DFT results

According to PBE, the (010) face of HfSiO4 (hafnium silicate) (space group Cmmm, #65) (13.1 Å thick) has an ionization potential of 7.2 eV.
According to rev-vdW-DF2, a sheet of BiSbSeTe2 (space group P21/m, #11) (2 layers thick) has an ionization potential of 5.0 eV.